| Crystal | Space group | Method | Remark | Magnetic moment [μ_B/atom] |
|---|---|---|---|---|
| Cs$_{5}$Au$_{7}$As$_{4}$ | P$\bar{3}$m1, no. 164 | r2SCAN meta-GGA | - | 0.0 |
| KMnAs | P4/nmm, no. 129 | DFT (PBE) | - | 0.0 |
| cobalt tetrafluoride (CoF$_{4}$) | P1, no. 1 | r²SCAN+U | the magnetic order is undecided | 0.1 |
| Gd$_{2}$Re$_{2}$Ge$_{2}$C | C2/m, no. 12 | r2SCAN meta-GGA | - | 0.0 |